Formula & System & Theory & Remark & Initial-state contribution to the O 1s binding energy shift from the average over O atoms in the defect-free film [eV] & Initial-state oxygen 1s core-electron binding energy minus that of the same atom without the defect [eV] \\
\hline
InGaZnO4 in a low-density amorphous state at 5.53 g/cm³ & O atom (bonded to 1 In and 2 Ga; 2.70 Å from the defect) at interstitial H (charge -1; as a hydroxyl; nearest metals Ga at 2.4 Å, In at 2.6 Å, In at 2.8 Å, Ga at 2.8 Å and In at 2.8 Å) & DFT (r2SCAN) & not checked against measurements; a learned potential made the glass; the structure isn't a minimum in HSE06; metals trap two of the electrons, and in HSE06 such forms are almost never as stable as charge +1; includes a lasting rearrangement of the glass; without the cell's charged background, about 0.2 eV higher per unit of positive charge; with the core hole its sign may differ & 0.24 & -0.46 \\